Computed values

Crystal & Case & Functional & Remark & Electric quadrupole coupling constant C_Q of the O-17 nucleus [MHz] & EFG asymmetry parameter η \\
\hline
amorphous InGaZnO4 of low density (5.24 g/cm³) & O atom (bonded to 2 In and 1 Zn at 1.93 to 2.15 Å), defect-free, quenched sample 3 & r2SCAN & such values missed their lab check; a learned potential made the glass & 4.57 & 0.38 \\